The nitrogen-tin pair (N_{As}–Sn_{Ga}) in zinc-blende GaAs (charge 0, spin 1/2, about C3v symmetry, nucleus: As with 4 Ga at 2.46 Å, 8.27 Å from the atom with the most spin, mean of 3 alike) was studied in PBEsol on HSE06 geometries (remark: a mean over unlike nuclei or directions), where its quadrupole coupling eQVzz/h of ⁷⁵As equals 5.43 MHz and its net spin on the atom (in its Voronoi cell) equals 0.016 electrons.